{"compound": "Zr2NbPt9", "space_group": "P4/mmm", "method": "r2SCAN", "free-carrier plasma frequency [eV]": 2.57, "r.m.s. Fermi speed [×10⁵ m/s]": 3.00, "λ × ρ_0 [×10⁻¹⁶ Ω m²]": 24.8, "minimum plasma frequency [eV]": 2.09, "largest intraband plasma frequency [eV]": 2.78, "resistivity × MFP along the best axis [×10⁻¹⁶ Ω m²]": 20.1}
{"compound": "Zr-Pd compound ZrPd", "space_group": "Pmma", "method": "r2SCAN", "free-carrier plasma frequency [eV]": 5.30, "r.m.s. Fermi speed [×10⁵ m/s]": 4.67, "λ × ρ_0 [×10⁻¹⁶ Ω m²]": 8.71, "minimum plasma frequency [eV]": 4.73, "largest intraband plasma frequency [eV]": 6.17, "resistivity × MFP along the best axis [×10⁻¹⁶ Ω m²]": 6.60}
{"compound": "magnesium iron nickel carbide MgFe2NiC", "space_group": "P4/mmm", "method": "r2SCAN", "free-carrier plasma frequency [eV]": 2.78, "r.m.s. Fermi speed [×10⁵ m/s]": 3.00, "λ × ρ_0 [×10⁻¹⁶ Ω m²]": 20.5, "minimum plasma frequency [eV]": 2.71, "largest intraband plasma frequency [eV]": 2.92, "resistivity × MFP along the best axis [×10⁻¹⁶ Ω m²]": 18.3}
{"compound": "Y-Rh-Ag compound Y5Rh2Ag", "space_group": "I4/mcm", "method": "r2SCAN", "free-carrier plasma frequency [eV]": 2.13, "r.m.s. Fermi speed [×10⁵ m/s]": 2.65, "λ × ρ_0 [×10⁻¹⁶ Ω m²]": 30.7, "minimum plasma frequency [eV]": 2.08, "largest intraband plasma frequency [eV]": 2.15, "resistivity × MFP along the best axis [×10⁻¹⁶ Ω m²]": 30.2}
{"compound": "scandium molybdenum iridium boride Sc2MoIr5B2", "space_group": "P4/mbm", "method": "r2SCAN", "free-carrier plasma frequency [eV]": 4.02, "r.m.s. Fermi speed [×10⁵ m/s]": 4.37, "λ × ρ_0 [×10⁻¹⁶ Ω m²]": 13.7, "minimum plasma frequency [eV]": 2.06, "largest intraband plasma frequency [eV]": 6.31, "resistivity × MFP along the best axis [×10⁻¹⁶ Ω m²]": 5.64}
{"compound": "vanadium carbide V7C3", "space_group": "Pnma", "method": "r2SCAN", "free-carrier plasma frequency [eV]": 1.84, "r.m.s. Fermi speed [×10⁵ m/s]": 1.50, "λ × ρ_0 [×10⁻¹⁶ Ω m²]": 23.4, "minimum plasma frequency [eV]": 1.74, "largest intraband plasma frequency [eV]": 1.98, "resistivity × MFP along the best axis [×10⁻¹⁶ Ω m²]": 21.0}
{"compound": "magnesium silver germanide Mg2AgGe", "space_group": "P4/mmm", "method": "r2SCAN", "free-carrier plasma frequency [eV]": 8.11, "r.m.s. Fermi speed [×10⁵ m/s]": 12.9, "λ × ρ_0 [×10⁻¹⁶ Ω m²]": 10.2, "minimum plasma frequency [eV]": 6.82, "largest intraband plasma frequency [eV]": 8.69, "resistivity × MFP along the best axis [×10⁻¹⁶ Ω m²]": 9.09}
{"compound": "Ba-Au-In compound Ba2Au3In", "space_group": "Fmmm", "method": "r2SCAN", "free-carrier plasma frequency [eV]": 3.36, "r.m.s. Fermi speed [×10⁵ m/s]": 4.32, "λ × ρ_0 [×10⁻¹⁶ Ω m²]": 21.4, "minimum plasma frequency [eV]": 2.69, "largest intraband plasma frequency [eV]": 3.87, "resistivity × MFP along the best axis [×10⁻¹⁶ Ω m²]": 17.5}
{"compound": "Y-Mg-In compound Y6MgIn", "space_group": "P4/mmm", "method": "r2SCAN", "free-carrier plasma frequency [eV]": 2.48, "r.m.s. Fermi speed [×10⁵ m/s]": 2.77, "λ × ρ_0 [×10⁻¹⁶ Ω m²]": 24.4, "minimum plasma frequency [eV]": 2.20, "largest intraband plasma frequency [eV]": 2.61, "resistivity × MFP along the best axis [×10⁻¹⁶ Ω m²]": 22.0}
{"compound": "Fe-Pd-Cu compound FePd2Cu5", "space_group": "Pbam", "method": "r2SCAN", "free-carrier plasma frequency [eV]": 5.00, "r.m.s. Fermi speed [×10⁵ m/s]": 5.11, "λ × ρ_0 [×10⁻¹⁶ Ω m²]": 13.3, "minimum plasma frequency [eV]": 4.76, "largest intraband plasma frequency [eV]": 5.22, "resistivity × MFP along the best axis [×10⁻¹⁶ Ω m²]": 10.8}
{"compound": "Sr3Au2Ga4", "space_group": "C2/m", "method": "r2SCAN", "free-carrier plasma frequency [eV]": 3.86, "r.m.s. Fermi speed [×10⁵ m/s]": 5.63, "λ × ρ_0 [×10⁻¹⁶ Ω m²]": 20.4, "minimum plasma frequency [eV]": 3.06, "largest intraband plasma frequency [eV]": 4.64, "resistivity × MFP along the best axis [×10⁻¹⁶ Ω m²]": 14.8}
{"compound": "Y-Ru-Cu compound Y3RuCu2", "space_group": "P4/mmm", "method": "r2SCAN", "free-carrier plasma frequency [eV]": 4.61, "r.m.s. Fermi speed [×10⁵ m/s]": 5.51, "λ × ρ_0 [×10⁻¹⁶ Ω m²]": 13.3, "minimum plasma frequency [eV]": 4.53, "largest intraband plasma frequency [eV]": 4.77, "resistivity × MFP along the best axis [×10⁻¹⁶ Ω m²]": 13.1}
{"compound": "Ba-Mg-Ga compound BaMg2Ga2", "space_group": "I4/mmm", "method": "r2SCAN", "free-carrier plasma frequency [eV]": 4.67, "r.m.s. Fermi speed [×10⁵ m/s]": 7.06, "λ × ρ_0 [×10⁻¹⁶ Ω m²]": 16.6, "minimum plasma frequency [eV]": 4.17, "largest intraband plasma frequency [eV]": 5.53, "resistivity × MFP along the best axis [×10⁻¹⁶ Ω m²]": 13.2}
{"compound": "ZrAl3-type Pd3In", "method": "r2SCAN", "free-carrier plasma frequency [eV]": 3.25, "r.m.s. Fermi speed [×10⁵ m/s]": 6.36, "λ × ρ_0 [×10⁻¹⁶ Ω m²]": 31.1, "minimum plasma frequency [eV]": 3.15, "largest intraband plasma frequency [eV]": 3.31, "resistivity × MFP along the best axis [×10⁻¹⁶ Ω m²]": 29.3}
{"compound": "Y-Pd-Zn compound Y6PdZn5", "space_group": "Immm", "method": "r2SCAN", "free-carrier plasma frequency [eV]": 3.21, "r.m.s. Fermi speed [×10⁵ m/s]": 3.51, "λ × ρ_0 [×10⁻¹⁶ Ω m²]": 17.9, "minimum plasma frequency [eV]": 3.00, "largest intraband plasma frequency [eV]": 3.54, "resistivity × MFP along the best axis [×10⁻¹⁶ Ω m²]": 15.3}
{"compound": "Hf2Rh2Au", "space_group": "P4/mbm", "method": "r2SCAN", "free-carrier plasma frequency [eV]": 3.52, "r.m.s. Fermi speed [×10⁵ m/s]": 3.70, "λ × ρ_0 [×10⁻¹⁶ Ω m²]": 16.3, "minimum plasma frequency [eV]": 2.70, "largest intraband plasma frequency [eV]": 3.87, "resistivity × MFP along the best axis [×10⁻¹⁶ Ω m²]": 14.1}